Calculated properties

Pd₃NiTl₂Se₆ (P3̄m1, no. 164) by r2SCAN -> nearest neighbours (Ni–Se) 2.41 Å, nearest neighbours (Pd–Se) 2.47 Å, nearest neighbours (Tl–Pd) 3.02 Å
SnGaPd₆ (P4/mmm, no. 123) by r2SCAN -> nearest neighbours (Pd–Ga) 2.74 Å, nearest neighbours (Pd–Pd) 2.74 Å, nearest neighbours (Pd–Sn) 2.80 Å
ZnNiCoHf (F4̄3m, no. 216) by r2SCAN -> nearest neighbours (Hf–Co) 2.61 Å, nearest neighbours (Ni–Zn) 2.61 Å
C₁₁H₁₅BO₃ (P1̄, no. 2) by r2SCAN+rVV10 -> nearest neighbours (H–O) 0.98 Å, nearest neighbours (C–H) 1.08 Å, nearest neighbours (C–O) 1.23 Å, nearest neighbours (B–O) 1.36 Å, nearest neighbours (C–C) 1.38 Å
Au₄Pd₅Fe (P4/mmm, no. 123) by r2SCAN -> nearest neighbours (Fe–Pd) 2.59 Å, nearest neighbours (Pd–Au) 2.82 Å
In₂Zr₅C₃ (R3̄m, no. 166) by r2SCAN -> nearest neighbours (Zr–C) 2.26 Å, nearest neighbours (Zr–In) 3.17 Å
W₃ZrTl₂O₁₂ (C2, no. 5) by r2SCAN -> nearest neighbours (W–O) 1.77 Å, nearest neighbours (Zr–O) 2.05 Å, nearest neighbours (Tl–O) 2.66 Å
YSe₂O₆ (P2₁/c, no. 14) by r2SCAN -> nearest neighbours (Se–O) 1.66 Å, nearest neighbours (Y–O) 2.30 Å
TaBaF₇ (Pa3̄, no. 205) by r2SCAN -> nearest neighbours (Ta–F) 1.93 Å, nearest neighbours (Ba–F) 2.73 Å
PtCoSr₂O₆ (P2₁/c, no. 14) by r2SCAN+U -> nearest neighbours (Co–O) 1.90 Å, nearest neighbours (Pt–O) 1.98 Å, nearest neighbours (Sr–O) 2.52 Å
Pt₂MnMg (Cmmm, no. 65) by r2SCAN -> nearest neighbours (Mg–Pt) 2.72 Å, nearest neighbours (Mn–Pt) 2.72 Å
CeOBr2 (P21/m) by r2SCAN+rVV10 -> nearest neighbours (Ce–O) 2.20 Å, nearest neighbours (Ce–Br) 2.96 Å
AgMgO2 (Cmmm) by r2SCAN -> nearest neighbours (Ag–O) 2.00 Å, nearest neighbours (Mg–O) 2.05 Å
NaBC (P6̄m2, no. 187) by r2SCAN -> nearest neighbours (B–C) 1.62 Å, nearest neighbours (Na–B) 2.64 Å
Cu₃Ni₂Sr (Cmcm, no. 63) by r2SCAN -> nearest neighbours (Ni–Cu) 2.41 Å, nearest neighbours (Sr–Cu) 3.00 Å
Hf8MnCo2 (C2/m) by r2SCAN -> nearest neighbours (Hf–Co) 2.40 Å, nearest neighbours (Hf–Mn) 2.58 Å
Zn₂K₂SbAs (P6̄m2, no. 187) by r2SCAN+rVV10 -> nearest neighbours (Zn–As) 2.52 Å, nearest neighbours (Zn–Sb) 2.52 Å, nearest neighbours (K–Zn) 3.53 Å
GaTi₂C (R3m, no. 160) by r2SCAN -> nearest neighbours (Ti–C) 2.09 Å, nearest neighbours (Ti–Ga) 2.84 Å
Au₃Mg₂Ba (Cmcm, no. 63) by r2SCAN -> nearest neighbours (Mg–Au) 2.69 Å, nearest neighbours (Ba–Au) 3.41 Å
Ga₃Ca₃N₅ (P1̄, no. 2) by r2SCAN -> nearest neighbours (Ga–N) 1.90 Å, nearest neighbours (Ca–N) 2.33 Å
Pd2AuSn (Fm-3m) by r2SCAN -> nearest neighbours (Pd–Au) 2.80 Å, nearest neighbours (Pd–Sn) 2.80 Å
ordered RbI₀.₇₅Cl₀.₂₅ (Cmmm, no. 65) by r2SCAN+rVV10 -> nearest neighbours (Rb–Cl) 3.41 Å, nearest neighbours (Rb–I) 3.57 Å
Ru2NbSn (I4/mmm) by r2SCAN -> nearest neighbours (Ru–Nb) 2.76 Å, nearest neighbours (Ru–Sn) 2.76 Å
CeY2S3 (Immm) by r2SCAN -> nearest neighbours (Y–S) 2.76 Å, nearest neighbours (Ce–S) 2.81 Å